First-principles data

- Mn-for-Al substitution at the (211) twin boundary in θ-CuAl<sub>2</sub>, one solute atom per 0.74 nm²: PBEsol (remark: not checked against measurements) impurity segregation energy at the most favourable site with respect to a substitutional lattice site in bulk CuAl<sub>2</sub> (negative = exothermic) -0.47 eV